Compound, Symmetry, Theory, Result
RbCoC4O4, C2/c, r²SCAN, mh* along b 18 mₑ
Y2Sc4Te9, P-3c1, r2SCAN+rVV10, effective mass of holes in the a–b plane 0.44 mₑ; hole mass parallel to the c-axis 0.15 mₑ
KTlPb2Br6, R3, r2SCAN+rVV10, effective mass of holes in the a–b plane 0.46 mₑ; hole mass parallel to the c-axis 0.63 mₑ
Ce2TaNbN6, P2_1/c, r²SCAN, mh* along b 0.25 mₑ; hole effective mass perpendicular to the ab plane 0.35 mₑ; effective hole mass parallel to a 0.44 mₑ
BaMg30MnO32, P4/mmm, r2SCAN+U, effective mass of holes in the a–b plane 23 mₑ
Ba3UVS6, R-3c, r2SCAN+rVV10, effective mass of holes in the a–b plane 22 mₑ; hole mass parallel to the c-axis 23 mₑ
Rb2U2O7, P21/c, r²SCAN, hole mass 2° off the bc-plane normal 2.7 mₑ; hole effective mass mh* at 2° from [001] 4.0 mₑ; mh* along b 4.8 mₑ
C15H10Cl2O, P-1, r2SCAN+rVV10, hole mass 15° off [1−1−1] 1.6 mₑ; hole mass 27° off [110] 14 mₑ; hole mass 28° off the bc-plane normal 39 mₑ
Ba5BiSbO2, P4/mmm, r2SCAN+rVV10, effective mass of holes in the a–b plane 0.27 mₑ; hole mass parallel to the c-axis 0.53 mₑ
V4S9Br4, P4/nmm, r2SCAN+rVV10, effective mass of holes in the a–b plane 29 mₑ; hole mass parallel to the c-axis 42 mₑ
Rb2Zn(SeO4)2·6H2O, P2_1/c, r²SCAN, hole mass 13° off [10−1] 4.4 mₑ; hole mass 9° off [101] 6.9 mₑ; mh* along b 36 mₑ
Ba3PdSn2O9, P-3m1, r²SCAN, effective mass of holes in the a–b plane 5.6 mₑ; hole mass parallel to the c-axis 5.0 mₑ
K2HgCl4·H2O, Pbam, r²SCAN, mh* along b 3.2 mₑ; effective hole mass parallel to a 7.0 mₑ; hole mass parallel to the c-axis 9.7 mₑ
Tb5DyN6, C2/m, r²SCAN, mh* along [101] 0.48 mₑ; mh* along b 0.48 mₑ; mh* along [10−1] 0.49 mₑ
ordered SI0.5Cl0.5, P-1, r2SCAN+rVV10, mh* (3° from a) 0.99 mₑ; effective hole mass at 22 degrees from the direction perpendicular to the a–c plane 1.9 mₑ; hole mass 11° off [1−11] 4.4 mₑ
Ca2AlCrO5, Ima2, r2SCAN+U, mh* along b 2.1 mₑ; hole mass parallel to the c-axis 2.1 mₑ
Rb3Dy2TmO6, C2/m, r²SCAN, mh* (2° from a) 1.9 mₑ; mh* along b 2.0 mₑ; hole effective mass at 2° from the normal to the ab plane 3.5 mₑ
Cs4CmO4, C2/m, r2SCAN+rVV10, mh* along b 2.8 mₑ; effective hole mass parallel to a 19 mₑ
Na2CaOsCl8, P2/m, r2SCAN+rVV10, hole mass 17° off [10−1] 23 mₑ; hole mass 15° off [101] 45 mₑ
LiNd2OsO6, P2_1/c, r²SCAN, hole effective mass at 8° from the normal to the ab plane 2.1 mₑ; mh* along b 3.3 mₑ; mh* (8° from a) 4.1 mₑ
Ti2IBr3, Pmn21, r2SCAN+U+rVV10, mh* along b 6.8 mₑ; effective hole mass parallel to a 9.3 mₑ
Sr2Mn2OSe2F2, I4/mmm, r²SCAN, effective mass of holes in the a–b plane 1.3 mₑ
AsS, P212121, r2SCAN+rVV10, mh* along b 1.1 mₑ; hole mass parallel to the c-axis 2.2 mₑ; effective hole mass parallel to a 2.8 mₑ
Rb2KNpO4, C2/m, r²SCAN, mh* along b 6.0 mₑ